Q: What does r2SCAN meta-GGA give for HfPbSi2CGe3 in Cm (remark: without LO-TO splitting)?
A: The highest zone-center phonon is 706 cm⁻¹.